DFT results

Within DFT (r2SCAN), VCrAlB2 in Cmcm is found to have a volume of 9.9 Å³ per atom.

Within r²SCAN+rVV10, LiMg6CoTa4O18 in P3 is found to have a ΔHf of -2.93 eV per atom.